formula  space group  system  method  remark  result
Sn2Os3Nb2  R3m  -3% strain along [0001], no Poisson relaxation  r²SCAN  -  mean distance to the nearest neighbour 2.635 Å; shortest distance from Sn to its first shell of neighbours 2.609 Å; longest distance from Sn to its first shell of neighbours 3.301 Å
Cs3K2AuBi2  R-3m  +1.8% shear strain between [0001] and [11-20]  r²SCAN  -  mean distance to the nearest neighbour 3.383 Å; shortest distance from Cs to its first shell of neighbours 3.733 Å; longest distance from Cs to its first shell of neighbours 4.581 Å
CsRb2Au3Sb2  R-3m  on the lattice of CsK2Au3Sb2  HSE  -  mean distance to the nearest neighbour 3.078 Å; mean distance from the Rb site to its 14 nearest neighbours 3.798 Å
Cu3Ir  C2/m  +2% (001) biaxial strain, out-of-plane dimension fixed  r²SCAN  -  mean distance to the nearest neighbour 2.593 Å; shortest distance from Cu to its first shell of neighbours 2.585 Å; longest distance from Cu to its first shell of neighbours 2.672 Å
Ag5CrP  P4/mmm  lattice fixed to that of CrPd5P  GGA-PBEsol  -  mean distance to the nearest neighbour 2.511 Å; mean distance from the Ag site to its first shell of neighbours 2.607 Å
CuAgSrBaO4  Pmmm  [100], [001] shear strain component = +1.2%  r²SCAN  -  mean distance to the nearest neighbour 2.150 Å; shortest distance from Ag to its first shell of neighbours 2.194 Å; longest distance from Ag to its first shell of neighbours 2.194 Å
Na4TeO5  I4  on the lattice of Ag4TeO5  r²SCAN  -  mean distance to the nearest neighbour 2.072 Å; mean distance from the Na site to its 6 nearest neighbours 2.507 Å
FeWO4Cl  Pmmn  spins 90° spiral  rev-vdW-DF2  -  mean distance to the nearest neighbour 1.877 Å
TiSnO3  Amm2  lattice fixed to that of GeTiO3  r²SCAN  -  mean distance to the nearest neighbour 1.918 Å; mean distance from the Sn site to its first shell of neighbours 2.195 Å
Sn2ZnY  P4/nmm  +3.6% strain along [100], no Poisson relaxation  r²SCAN  -  mean distance to the nearest neighbour 2.977 Å; shortest distance from Zn to its first shell of neighbours 2.791 Å; longest distance from Zn to its first shell of neighbours 3.341 Å
V2CrN  P63/mmc  on the lattice of Ti2CrN  r²SCAN  doubtful  mean distance to the nearest neighbour 2.240 Å; mean distance from the V site to its 3 nearest neighbours 2.033 Å
Mo3S2Se4  Cm  +2.25% biaxial strain in the (001) plane, other dimensions held  r2SCAN+D3(BJ)  -  mean distance to the nearest neighbour 2.459 Å; shortest distance from Se to its first shell of neighbours 2.521 Å; longest distance from Se to its first shell of neighbours 2.541 Å
Pd2Ti  I4/mmm  +3% strain along [100], no Poisson relaxation  r²SCAN  -  mean distance to the nearest neighbour 2.703 Å; shortest distance from Pd to its first shell of neighbours 2.703 Å; longest distance from Pd to its first shell of neighbours 3.346 Å
VPtTe4  P2/m  on the lattice of TaPtTe4  rev-vdW-DF2  -  mean distance to the nearest neighbour 2.725 Å; mean distance from the V site to its 6 nearest neighbours 2.744 Å
HfPbRb2Se4  P2/m  lattice fixed to that of K2PbHfSe4  GGA-PBEsol  -  mean distance to the nearest neighbour 2.861 Å; mean distance from the Rb site to its 6 nearest neighbours 3.309 Å
Sn2Ge13Si  P3m1  [0001], [11-20] shear strain component = +3.6%  r²SCAN  -  mean distance to the nearest neighbour 2.468 Å; shortest distance from Si to its first shell of neighbours 2.428 Å; longest distance from Si to its first shell of neighbours 2.481 Å
Rh  Fm-3m  +2.4% uniaxial strain along [111], other dimensions held  r²SCAN  -  mean distance to the nearest neighbour 2.687 Å; shortest distance from Rh to its first shell of neighbours 2.687 Å; longest distance from Rh to its first shell of neighbours 2.730 Å
Hg4SSeTe2  I-4  +2.4% (100) biaxial strain, out-of-plane dimension fixed  r²SCAN  -  mean distance to the nearest neighbour 2.709 Å; shortest distance from Hg to its first shell of neighbours 2.634 Å; longest distance from Hg to its first shell of neighbours 2.888 Å
CuPdV3  I4mm  +3% (001) biaxial strain, out-of-plane dimension fixed  r²SCAN  -  mean distance to the nearest neighbour 2.620 Å; shortest distance from V to its first shell of neighbours 2.593 Å; longest distance from V to its first shell of neighbours 3.113 Å
Al3CrCd2O8  R-3m  [11-20], [0001] shear strain component = +2.25%  HSE  -  mean distance to the nearest neighbour 1.961 Å; shortest distance from Cr to its first shell of neighbours 2.004 Å; longest distance from Cr to its first shell of neighbours 2.021 Å
Rh12ZrHfTi2  I4/mmm  lattice fixed to that of Sc2HfZrRh12  r²SCAN  -  mean distance to the nearest neighbour 2.724 Å; mean distance from the Ti site to its 12 nearest neighbours 2.744 Å
Al5Cu4Rh  C2/m  +4.5% (010) biaxial strain, out-of-plane dimension fixed  r²SCAN  -  mean distance to the nearest neighbour 2.539 Å; shortest distance from Cu to its first shell of neighbours 2.505 Å; longest distance from Cu to its first shell of neighbours 2.987 Å
Al4In2As5P  P3m1  lattice fixed to that of Ga2Al4As5P  r²SCAN  -  mean distance to the nearest neighbour 2.415 Å; mean distance from the In site to its 4 nearest neighbours 2.521 Å
Ni3Mo  Pmmn  +2.4% (010) biaxial strain, out-of-plane dimension fixed  r²SCAN  -  mean distance to the nearest neighbour 2.483 Å; shortest distance from Ni to its first shell of neighbours 2.476 Å; longest distance from Ni to its first shell of neighbours 2.623 Å
Al5GaP4As2  Cm  +2% (001) biaxial strain, out-of-plane dimension fixed  r²SCAN  -  mean distance to the nearest neighbour 2.410 Å; shortest distance from P to its first shell of neighbours 2.386 Å; longest distance from P to its first shell of neighbours 2.435 Å
Nb2O5  C2/m  +3% shear strain between [001] and [010]  HSE  -  mean distance to the nearest neighbour 1.843 Å; shortest distance from O to its first shell of neighbours 1.805 Å; longest distance from O to its first shell of neighbours 1.898 Å
SnSi4CGe4  I-4m2  [110], [001] shear strain component = +2.25%  r²SCAN  -  mean distance to the nearest neighbour 2.300 Å; shortest distance from Sn to its first shell of neighbours 2.553 Å; longest distance from Sn to its first shell of neighbours 2.568 Å
TiZn7  R-3m  on the lattice of MnZn7  GGA-PBEsol  -  mean distance to the nearest neighbour 2.672 Å; mean distance from the Ti site to its 12 nearest neighbours 2.673 Å
niobium(IV) selenide (NbSe2)  P63/mmc  -3% (0001) biaxial strain, out-of-plane dimension fixed  r2SCAN+D3(BJ)  -  mean distance to the nearest neighbour 2.574 Å; shortest distance from Se to its first shell of neighbours 2.572 Å; longest distance from Se to its first shell of neighbours 2.576 Å
HfZr2S2Se4  P3m1  lattice fixed to that of Zr2TiS2Se4  r2SCAN+rVV10  -  mean distance to the nearest neighbour 2.613 Å; mean distance from the Hf site to its 6 nearest neighbours 2.598 Å
LaSO  Cmce  [100], [001] shear strain component = +3.6%  GGA-PBEsol  -  mean distance to the nearest neighbour 2.277 Å; shortest distance from O to its first shell of neighbours 2.360 Å; longest distance from O to its first shell of neighbours 2.406 Å
CdGa2  I4/mmm  on the lattice of InGa2  r²SCAN  -  mean distance to the nearest neighbour 2.933 Å; mean distance from the Cd site to its 14 nearest neighbours 3.239 Å